aqueous cleavage of the Zn-O bond of Zn(OH)(H2O)2-OIn(OH)2(H2O) (a cluster model of an oxide of In, Ga, Zn or Sn, such as IGZO or ITO) by F⁻, 3 additional explicit water molecules, 1 M etchant, pathway in which the metal first binds the incoming group | r²SCAN-D4/SMD//B3LYP-D4 (remark: this method missed its lab check; includes the metal's uptake of water; the metal may hold too few waters; forms with a further bridge, which can be much lower, were left out) | Gibbs free energy of the reactant complex relative to the separated reactants at 25 °C -7.9 kJ mol⁻¹ | free energy of the Zn–F bond-forming transition state TS1 relative to the isolated reactants at 25 °C 7.2 kJ mol⁻¹ | G(intermediate) − G(separated reactants) at 25 °C (bond intact, new non-aqua ligand on the metal) -20.8 kJ mol⁻¹ | Gibbs free energy change ΔG on going from the separated reactants to the second TS (Zn–O scission) at 25 °C 18.0 kJ mol⁻¹ | free energy of the product complex with respect to the isolated reactants at 25 °C 8.6 kJ mol⁻¹
non-crystalline TiO2 with 4.1 surface OH groups per square nanometer, reaction O-H* + Ru(EtCp)(dmpd) → O-Ru(EtCp)* + Hdmpd (Ru(EtCp)(dmpd) = (2,4-dimethylpentadienyl)(ethylcyclopentadienyl)ruthenium), surface cell area 1.46 nm², p = 10 Pa | transition-state theory on HSE06-D3(BJ)//r²SCAN+rVV10 (remark: r2SCAN+rVV10 missed its lab check on sticking probabilities; a lower path may exist; one patch of a glass that a learned potential made; the product can fall back, so it assumes a further step that takes 1 s) | log10 of the net turnover frequency in s⁻¹ at 150 °C, neglecting competing reactions -5.5 | log10 of the net turnover frequency in s⁻¹ at 250 °C, neglecting competing reactions -1.2 | log10 of the net turnover frequency in s⁻¹ at 350 °C, neglecting competing reactions 0.9 | log10 of the net turnover frequency in s⁻¹ at 450 °C, neglecting competing reactions 1.3
bare AlN(10-10), N atom (bonded to 2 C, and to Al of the surface) of intact adsorbed pyridine, coverage 1.08 per nm² | PBEsol ΔSCF on r²SCAN+rVV10 geometries (remark: its lab check passed, but had no case like this; less sure, as electrons probably drifted into a level that the hole pulls down) | N 1s core ionization energy (relative to the vacuum level of the surface with no adsorbate, calibrated using one experimental peak) 405.45 eV | ΔEB(N 1s) relative to the substrate line 4.10 eV
zinc-blende Si0.5Ge0.5, interstitial vanadium atom, ordered alloy, lowest-energy configuration for each charge state | HSE (remark: the spin is unsure; not checked against measurements) | algebraically smallest eigenvalue of Pij, the elastic dipole tensor, in the 0 charge state (positive if the crystal expands) 1.2 eV | intermediate eigenvalue of the elastic dipole tensor in charge state 0 (positive for lattice expansion) 1.2 eV | largest eigenvalue of the defect force-dipole tensor at charge 0 (positive when the defect expands the lattice) 3.3 eV
HfO2(-111) (monoclinic, hydroxylated, terminal OH 2.3/nm², bridging OH 2.3/nm²), band of the Hf-O stretch of OH bonded to Hf (mixed with the motion of the slab's own bonds; one mode per cell) at the reacting site before the step O-H* + HfBr4 → O-HfBr3* + HBr, slab model with a cell area of 1.3 nm² | r²SCAN+rVV10 | d_avg of the bonds involved in the stretching mode 2.037 Å | Cartesian interatomic force constant along the bond 12.6 eV/Å²
O_i in amorphous In2O3, site geometry at q = 0: peroxide, O(1)–In 2.13, 2.32 Å, O(2)–In 2.18, 2.20, 2.47 Å | r²SCAN (remark: a learned potential made the glass; not checked against measurements, and a related check on crystals missed; the RPA puts such levels lower in energy; one site in one model) | E_CBM - E(0/2-) 0.82 eV
amorphous SiO2 with 4.1 OH per nm², reaction [C4H10O2Si]H* + RuO4 → [C4H10O2Si]ORuO2(OH)* at a full inhibitor layer of butyltrihydroxysilane (bound by Si(nBu)(OH)3 + H* → SiC4H11O2* + H2O; 2.8 per nm²), 1.45 nm² cell, gas at 10 Pa | transition-state theory on r²SCAN+rVV10 (remark: not checked against measurements; one patch of a glass that a learned potential made; the product can fall back, so it assumes a further step that takes 1 s; the slab has a lower form; with estimated vibrations) | log10 of the net turnover frequency in s⁻¹ at 150 °C, neglecting competing reactions -7.1 | log10 of the net turnover frequency in s⁻¹ at 250 °C, neglecting competing reactions -5.6 | log10 of the net turnover frequency in s⁻¹ at 350 °C, neglecting competing reactions -5.9
4H-SiC(0001) surface with one OH group bonded to each topmost Si, reaction O-H* + MoO2Cl2 → O-MoO2Cl* + HCl, 0.98 nm² periodic slab model | HSE06-D3(BJ)//r²SCAN+rVV10 (remark: r2SCAN+rVV10 missed its lab check on barriers; a higher saddle may lie on the way; a lower path may exist; on the hexagonally stacked one of this polytype's two terraces) | activation energy from the adsorbed state 0.66 eV | apparent barrier (transition state vs. separated reactants) 0.15 eV